compound; symmetry; case; functional; remark; log10 of the solubility in P atoms per host atom (100 °C); log10 of the solubility in P atoms per host atom (400 °C); log10 of the solubility in P atoms per host atom (800 °C)
scandium trialuminide; Pm-3m; phosphorus at an interstitial site, p(PH3) = p(H2) = 1 bar, assuming no compound formation; r2SCAN; not checked against measurements; -23.5; -12.6; -7.3
RuAl; Pm-3m; interstitial P, under 1 bar of P2, if no compound forms; PBEsol on rescaled r2SCAN geometries; not checked against measurements; -27.6; -17.5; -12.8
W; Im-3m; interstitial P, under 1 bar each of PH3 and H2, if no compound forms; r2SCAN; not checked against measurements; -77.1; -42.4; -26.2
Cu; Fm-3m; interstitial P, under 1 bar each of PH3 and H2, if no compound forms; PBEsol on rescaled r2SCAN geometries; not checked against measurements; -29.0; -15.3; -8.8
iridium; Fm-3m; phosphorus at an interstitial site, P2 partial pressure of 1 bar, provided no compound precipitates; r2SCAN+rVV10 on rescaled r2SCAN geometries; "not checked against measurements; the small cell strains the interstitial, raising its energy"; -36.5; -22.6; -16.1
nickel monoaluminide; Pm-3m; phosphorus at an interstitial site, P2 partial pressure of 1 bar, provided no compound precipitates; r2SCAN; not checked against measurements; -49.4; -29.1; -19.6
molybdenum; Im-3m; P–vacancy complex, equilibrated vacancies, P_PH3 = P_H2 = 1 bar, provided no compound phase forms; RPBE on rescaled r2SCAN geometries; "not checked against measurements; beyond the dilute limit, so only a formal value"; -0.3; 0.6; 1.1
copper dialuminide; I4/mcm; phosphorus at an interstitial site, P2 partial pressure of 1 bar, provided no compound precipitates; r2SCAN+rVV10 on rescaled r2SCAN geometries; not checked against measurements; -5.1; -4.8; -4.6